First-principles data

According to r²SCAN, tetragonal Ba7Cd2Zn4Hf4O21 (space group I-4m2) has a D_calc of 7.04 g/cm^3, an energy above the lowest-energy combination of other phases of 93 meV per atom and a cohesive energy Ec of 5.59 eV per atom.
According to r2SCAN+U, orthorhombic Mg2FeGaAl2O8 (space group P222_1) has a D_calc of 4.22 g/cm^3 and an energy above the lowest-energy combination of other phases of 30 meV per atom.
At the r²SCAN level, FeNiSb6 (space group Pn-3) shows a D_calc of 7.46 g/cm^3, an energy above the lowest-energy combination of other phases of -10 meV per atom, a cohesive energy Ec of 3.16 eV per atom and a D(EF) of 0.00 per eV per atom. In the lab, Fe0.5Ni0.5Sb3 (alloy, skutterudite, Im-3) shows a density of 7.47 g/cm³ (298 K, X-ray density).
At the r²SCAN level, hexagonal AgZn3 (space group P6_3/mmc) shows a D_calc of 8.54 g/cm^3, an energy above the lowest-energy combination of other phases of 8 meV per atom, a cohesive energy Ec of 1.85 eV per atom and a D(EF) of 0.21 per eV per atom.
According to r²SCAN, rhombohedral MgHf2H6 (space group R-3m) has a D_calc of 8.34 g/cm^3, a cohesive energy Ec of 3.66 eV per atom and a D(EF) of 0.107 per eV per atom.
According to r²SCAN, orthorhombic Cu3Al4Si4 (space group Ibam) has a D_calc of 4.09 g/cm^3, an energy above the lowest-energy combination of other phases of 194 meV per atom, a cohesive energy Ec of 4.02 eV per atom and a D(EF) of 0.26 per eV per atom.
According to optB86b-vdW, Tl2In (space group P63/mmc) has a D_calc of 10.07 g/cm^3, an energy above the lowest-energy combination of other phases of 8 meV per atom and a D(EF) of 0.44 per eV per atom.
At the r2SCAN+rVV10 level, Rb5Na2Er3(IO3)F15 (space group P3m1) shows a D_calc of 4.83 g/cm^3 and an energy above the lowest-energy combination of other phases of 57 meV per atom.